Simulation summary

## the aqueous cleavage of the Si-N bond of Si(OH)2-NH in the ring Si(OH)2NH(SiH2NH)3 (a cluster model of silicon nitride) by water, 3 further explicit waters, in pure water, associative path
PBE0-D3(BJ)/SMD//B3LYP-D4 results
remark: this method missed its lab check; a lower path may exist; ωB97M-V's Si-N barriers are far below those from measured etch rates
Gibbs energy of activation at 25 °C taken as the largest increase from the reactants or any preceding minimum: 79.0 kJ mol⁻¹
log10 of the pseudo-first-order Eyring rate constant per bond in s⁻¹ at 25 °C in pure water: -1.1